First-principles data

Formula, Theory, Remark, Energy change on moving the defect from bulk TiN to the boundary (negative if energetically favourable) [eV]
diffusion of the Ti vacancy along the Σ13 (510)[001] symmetric tilt grain boundary in rock-salt TiN, PBEsol, not checked against measurements, -0.46